| compound | symmetry | functional | result |
|---|---|---|---|
| Co5Hf | F-43m, cubic | DFT-r2SCAN | states at Fermi level with spin-orbit coupling 0.99 per eV per atom; cohesive energy with spin-orbit coupling 4.99 eV/atom |
| Mn2Cm2O7 | Fd-3m, cubic | r2SCAN+U | states at Fermi level with spin-orbit coupling 0.05 per eV per atom |
| SnAuP2 | C2/m, monoclinic | DFT-r2SCAN | states at Fermi level with spin-orbit coupling 0.24 per eV per atom |
| Ga6Co6Hf | Immm, orthorhombic | DFT-r2SCAN | states at Fermi level with spin-orbit coupling 0.25 per eV per atom |
| La6AuZn | I4/mmm | DFT-r2SCAN | states at Fermi level with spin-orbit coupling 0.82 per eV per atom |
| Ga2Au7 | P-62m, hexagonal | DFT-r2SCAN | states at Fermi level with spin-orbit coupling 0.23 per eV per atom |
| Sr4Pt2Cu | R-3m | DFT-r2SCAN | states at Fermi level with spin-orbit coupling 0.57 per eV per atom |
| TaIr2Si | Cmcm, orthorhombic | DFT-r2SCAN | states at Fermi level with spin-orbit coupling 0.37 per eV per atom; cohesive energy with spin-orbit coupling 6.96 eV/atom |
| La2Ag3Al4Sn | P-4m2 | DFT-r2SCAN | states at Fermi level with spin-orbit coupling 0.37 per eV per atom |
| Ba3Cd2Sb4 | C2/m | r2SCAN+rVV10 | states at Fermi level with spin-orbit coupling 0.11 per eV per atom |
| Cu2USi2 | I4/mmm, tetragonal | DFT-r2SCAN | states at Fermi level with spin-orbit coupling 0.52 per eV per atom |
| MgNiSn | Pnma | DFT-r2SCAN | states at Fermi level with spin-orbit coupling 0.40 per eV per atom |